Calculations on an O atom (bonded to 4 In; 2.71 Å from the defect) at an O vacancy holding one H (charge +1; as H on metal; the missing O was bonded to 3 In; nearest metals In at 2.1 Å, In at 2.3 Å, In at 2.6 Å, In at 2.9 Å and In at 3.3 Å) in amorphous multicomponent oxide with In, Ga and Zn cations in a mole ratio of 5:1:6 with r2SCAN (remark: such values missed their lab check; a learned potential made the glass) yield an oxygen-17 quadrupolar coupling C_Q of 2.43 MHz and an EFG tensor asymmetry of 0.39.

Calculations on interstitial Li (Liᵢ) in Si (charge +1, atom: Si with 4 Si at 2.34 to 2.40 Å and 1 Li at 2.44 Å, 2.4 Å from the defect) with PBEsol ΔSCF on r²SCAN geometries (remark: such values missed their lab check; one k-point can split like atoms by about 0.3 eV; the frozen core may make Si's shifts 10 to 20% too large) yield a Si 2p binding energy shift with respect to the pristine bulk of 0.46 eV.